Simulation summary

GGA-PBEsol predicts that a Pb-for-Ta substitution in tantalum niobium carbide TaNbC (#156) (25% Pb substitution) has a DOS near E_F (about ±0.4 eV) of 0.406 states/eV per atom.